compound	case	method	remark	Zr 3d5/2 core ionization energy (relative to the vacuum level of the surface with no adsorbate, calibrated using one experimental peak) [eV]
hydroxylated hexagonal La2O3(0001) (10.0 OH/nm²)	Zr atom (in C9H24N3Zr; bonded to 3 N, and to 2 O of the surface) of the adsorbed product of the step O-H* + Zr(NEtMe)4 → O-Zr(NEtMe)3* + HNEtMe, at a coverage of 0.83/nm²	PBEsol ΔSCF on r2SCAN+rVV10 geometries	its lab check passed, but had no case like this; one of several forms of this termination; the surface is metastable, as it has a lower form; its calibration, in a metal, may not carry over; the product may have lower forms; a little less sure, as it converged slowly; less sure for a transition metal in a compound	183.71
hydroxylated (-111) face of monoclinic-phase ZrO2 bearing 4.5 bridging OH groups per square nanometer	surface Zr atom (bonded to 6 O; 1.3 Å below the adsorbate-free surface's top heavy atom) beside the adsorbed product of the step O-H* + GaMe3 → O-GaMe2* + CH4, at a coverage of 0.75/nm²	PBEsol ΔSCF on r2SCAN+rVV10 geometries	its lab check passed, but had no case like this; its calibration, in a metal, may not carry over; the product may have lower forms; less sure for a transition metal in a compound	186.14
bare (-111) surface of monoclinic HfO2	Zr atom (bonded to 4 N, and to 2 O of the surface) of intact adsorbed Zr(NMe2)4, at a coverage of 0.76/nm²	r2SCAN ΔSCF on r2SCAN+rVV10 geometries	its lab check passed, but had no case like this; its calibration, in a metal, may not carry over; less sure for a transition metal in a compound	185.79